DFT results

Q: What does ωB97M-V//ωB97X-D3(BJ) give for gaseous IrCp(CO)(thf) (name: carbonyl(cyclopentadienyl)(tetrahydrofuran)iridium)?
A: The contribution of iridium 5d atomic orbitals to the molecular orbital holding the excess electron in the dissociated anion is 53 %, the contribution of carbon 2p atomic orbitals to the molecular orbital holding the excess electron in the dissociated anion is 37 %, the contribution of oxygen 2p atomic orbitals to the molecular orbital holding the excess electron in the dissociated anion is 7 % and the root-mean-square radius of the orbital occupied by the excess electron in the dissociated anion is 1.9 Å.